compound  space group  case  method  remark  result  lab value
thallium silver sulfide TlAg₃₁S₁₆  No. 44  (101) surface  r2SCAN  perhaps lowered by a distortion  surface energy 0.3 J/m²  -
NaSb₂Te₂  No. 166  -  r2SCAN+rVV10  -  formation energy -0.4 eV per atom  -
CdSn3O7  P-1  -  r2SCAN  -  calculated band gap 1.5 eV  -
beryllium titanium nitride Be₂Ti₃N₄  No. 166  -  r2SCAN  -  formation energy -1.5 eV per atom  -
cesium telluride CsTe₄  No. 14  -  r2SCAN+rVV10  -  bulk modulus 18 GPa  -
InSCl  No. 160  (11-20) surface  r2SCAN+rVV10  -  surface energy 0.5 J/m²  -
tantalum niobium arsenide Ta₃NbAs₄  No. 25  (001) surface  RPBE  -  adsorption energy of N by RPBE -1.51 eV  -
ZrAu  P4/mmm  (001) surface  r2SCAN  -  surface energy 1.1 J/m²  -
Sc-Ni-Cu compound ScNiCu₂  No. 59  (201) surface, non-spin-polarized  r2SCAN  -  surface energy 1.6 J/m²  -
Mg₂₃Ca₂₄Ba₂₄Si₃P₄₆  No. 8  non-spin-polarized  LAK  -  formation energy -1.2 eV per atom  -
B₅O₆Br₃  No. 167  -  HSE06  -  calculated least direct gap 5.30 eV; calculated band gap with spin-orbit coupling 4.83 eV; density 2.45 g/cm³; energy above competing phases 46 meV/atom  -
scandium germanide ScGe₂  No. 63  (010) surface  r2SCAN  -  surface energy 1.1 J/m²  -
Ir3BeGa2  P4mm  (110) surface  r2SCAN  -  surface energy 1.9 J/m²  -
Ag-Cd compound AgCd₈  No. 139  -  r2SCAN  -  formation energy 0.0 eV per atom  -
calcium zirconium germanide Ca₂Zr₃Ge₄  No. 92  -  PBEsol  -  formation energy -0.8 eV per atom  -
Sr₃NaSiS₃  No. 111  -  HSE06  -  calculated least direct gap 1.12 eV; calculated band gap with spin-orbit coupling 0.72 eV  -
platinum aluminum silicide Pt₂AlSi  No. 31  -  r2SCAN  -  magnetic moment 0.0 μB per atom  -
Co-Os-Pt compound Co₂₄OsPt₂₃  No. 65  -  r2SCAN  -  magnetic moment 1.2 μB per atom  -
zinc-blende GaSb  No. 216  -  r2SCAN+rVV10  -  density 5.58 g/cm³; energy above competing phases -204 meV/atom; cohesive energy 3.11 eV/atom  density = 5.6137 g/cm³ (single crystal, 298 K), cohesive energy = 134 kcal/mol
Tm-Pt compound Tm₂Pt  No. 62  H at an interstitial site (Hᵢ)  r2SCAN  4f moments left out  binding energy of one added H atom 0.51 eV; volume that one added H atom takes up 0.9 Å³; change of the cell's net moment with one H atom added 0.00 μB  -
Sb₄Te  No. 164  (0001) surface  r2SCAN+D4  -  work function 4.1 eV  -
Al₂Ga₂Sb₃As  No. 115  -  r2SCAN+rVV10  -  magnetic moment 0.0 μB per atom  -
HfS2  Pnma  -  r2SCAN+rVV10  -  formation energy -1.8 eV per atom  -
indium sulfide InS  No. 58  -  a search for surface states (r2SCAN)  may differ on a face or cut of like energy  calculated part of the gap that surface states fill 0.30 eV; calculated reach of filled surface states into the gap 0.27 eV; calculated reach of empty surface states into the gap 0.03 eV  -
GdIn6GaSe20  P1  -  r2SCAN+rVV10  -  bulk modulus 18 GPa  -
Fe3Ga2  R-3m  (10-11) surface  r2SCAN  -  surface energy 1.6 J/m²  -
lithium yttrium silver telluride LiY₂AgTe₄  No. 81  (001) surface  r2SCAN+rVV10  -  ionization energy 5.2 eV  -
titanium tantalum nitride Ti₄TaN₅  No. 12  non-spin-polarized  r2SCAN  -  volume 10 Å³ per atom  -
NaLi5MgTe4  Pmmn  -  optB86b-vdW  -  calculated band gap 2.7 eV  -
Ba4Al5SiAsO12  I-4  (100) surface  r2SCAN  -  surface energy 1.1 J/m²  -
Pt3Ag  Cmmm  -  r2SCAN  -  bulk modulus 226 GPa  -
molybdenum rhenium arsenide MoRe₂As₇  No. 64  -  r2SCAN+rVV10  -  density 9.77 g/cm³; energy above competing phases -55 meV/atom; cohesive energy 4.56 eV/atom  -